Computed values

At the optB88-vdW//r²SCAN+rVV10 level, HfCl4 adsorbed on adsorbate-free amorphous HfO2 (1.19 nm² supercell) (remark: not checked against measurements; one patch of a glass that a learned potential made; the adsorbed molecule has a nearly broken bond) shows an energy change on adsorption of the intact molecule (negative if bound) of -3.41 eV. According to rev-vdW-DF2//r²SCAN+rVV10, thiophene adsorbed on clean TiN(100) (1.16 nm² supercell) (remark: not checked against measurements) has an energy change on adsorption of the intact molecule (negative if bound) of -0.91 eV. At the rev-vdW-DF2//r²SCAN+rVV10 level, tetrakis(ethylmethylamido)hafnium adsorbed on a full inhibitor layer of acetic acid (bound by AcOH → C2H3O2* + ½ H2; 6.7 per nm²), less one molecule per cell, on bare Cu(111) (1.48 nm² cell) (remark: not checked against measurements) shows an energy change on adsorption of the intact molecule (negative if bound) of -0.62 eV. At the r²SCAN+rVV10 level, (cyclopentadienyl)trimethoxohafnium adsorbed on a full inhibitor layer of acetylacetone (enol) (bound by Hacac → C5H7O2* + ½ H2; 2.7 per nm²) on clean tungsten (110) surface (1.48 nm² supercell) (remark: not checked against measurements) shows an energy change on adsorption of the intact molecule (negative if bound) of -0.66 eV. According to RPBE//r²SCAN+rVV10, pyridine adsorbed on clean molybdenum (110) surface (1.12 nm² supercell) (remark: not checked against measurements) has an energy change on adsorption of the intact molecule (negative if bound) of -1.28 eV. According to ωB97M-V//r²SCAN+rVV10, MoO2Br2 adsorbed on amorphous SiO2 with a methylated surface, used as a model of SiOCH, having 2.8 Si-CH3 and 1.4 OH per square nanometer (1.45 nm² supercell) (remark: not checked against measurements; one patch of a glass that a learned potential made; the slab may have a lower form) has an energy change on adsorption of the intact molecule (negative if bound) of -0.72 eV. According to HSE06-D3(BJ)//r²SCAN+rVV10, WF6 adsorbed on a full inhibitor layer of acetic acid (bound by AcOH + NH2* → C2H3O2* + NH3; 4.3 per nm²) on a-Si3N4 surface bearing 4.3 NH2 groups and 4.3 NH groups per nm² (1.16 nm² supercell) (remark: not checked against measurements; one patch of a glass that a learned potential made; the slab has a lower form) has an energy change on adsorption of the intact molecule (negative if bound) of -0.51 eV. At the optB88-vdW//r²SCAN+rVV10 level, benzaldehyde adsorbed on bare Ru(0001) (1.01 nm² cell) (remark: not checked against measurements) shows an energy change on adsorption of the intact molecule (negative if bound) of -3.06 eV. According to HSE06-D3(BJ)//r²SCAN+rVV10, benzotriazole adsorbed on amorphous Al2O3 surface with an OH density of 7.2 nm⁻² (1.11 nm² supercell) (remark: not checked against measurements; includes a surface proton's move; one patch of a glass that a learned potential made; the slab has a lower form) has an energy change on adsorption of the intact molecule (negative if bound) of -1.56 eV. According to rev-vdW-DF2//r²SCAN+rVV10, butanal adsorbed on hydroxylated (-111) surface of monoclinic ZrO2, with 4.5 bridging OH groups per nm² (1.33 nm² supercell) (remark: not checked against measurements; includes a rearrangement of the surface) has an energy change on adsorption of the intact molecule (negative if bound) of -1.06 eV. According to r²SCAN+rVV10, tetrakis(dimethylamido)hafnium adsorbed on a full inhibitor layer of acetic acid (bound by AcOH + OH* → C2H3O2* + H2O; 4.1 per nm²), less one molecule per cell, on amorphous TiO2 surface with an OH density of 4.1 nm⁻² (1.46 nm² supercell) (remark: not checked against measurements; one patch of a glass that a learned potential made) has an energy change on adsorption of the intact molecule (negative if bound) of -1.03 eV. At the ωB97M-V//r²SCAN+rVV10 level, (cyclopentadienyl)trimethoxohafnium adsorbed on amorphous WO3 with an OH density of 4.1 nm⁻², as a model of native W oxide (1.46 nm² supercell) (remark: not checked against measurements; a structure isn't fully relaxed; one patch of a glass that a learned potential made; the adsorbed molecule has a nearly broken bond) shows an energy change on adsorption of the intact molecule (negative if bound) of -1.99 eV.